1. reaction Mo((CH3)3CN)2(N(CH3)2)2(g) + 6 H2O2(g) → Mo(s) + 12 CO(g) + 21 H2(g) + 2 N2(g): rev-vdW-DF2 (remark: this method missed its lab check, putting depositions too far uphill) electronic energy of reaction 5.23 eV, ΔG at 200 °C with each gas at 1 bar -17.54 eV, ΔG at 300 °C with each gas at 1 bar -21.26 eV, ΔG at 400 °C with each gas at 1 bar -25.00 eV
2. the reaction Ru(C6H6)(tmm)(g) + 8 H2O(g) → Ru(s) + C6H6(g) + 4 CO2(g) + 11 H2(g), tmm: trimethylenemethane: RPBE//rev-vdW-DF2 (remark: this method missed its lab check, putting depositions too far uphill) electronic energy of reaction 1.68 eV, ΔG at 200 °C with each gas at 1 bar -3.88 eV, ΔG at 300 °C with each gas at 1 bar -4.63 eV, ΔG at 400 °C with each gas at 1 bar -5.42 eV
3. reaction 1/2 [RhCl3]2(g) + 3/2 HCOOH(g) → Rh(s) + 3/2 CO2(g) + 3 HCl(g): rev-vdW-DF2 (remark: this method missed its lab check, putting depositions too far uphill) electronic energy of reaction -1.68 eV, ΔG at 200 °C with each gas at 1 bar -3.36 eV, ΔG at 300 °C with each gas at 1 bar -3.65 eV, ΔG at 400 °C with each gas at 1 bar -3.94 eV